First-principles data

W3Si2Ge4 [Fmm2] by r2SCAN (remark: doubtful: it includes the strain energy of another functional's geometry) => energy of mixing from WSi2 and WGe2 in the I4/mmm structure 25.48 meV/atom